Calculated properties

PH<sub>3</sub> on a (2×1)-O overlayer at threefold hollows on W(110), θ_O = 1/2 ML, coverage 0.88 per nm², intact by rev-vdW-DF2 (remark: at best metastable, as a reacted form is lower in r2SCAN+rVV10) → shortest interfacial P-W bond, adsorbate P to substrate W 2.50 Å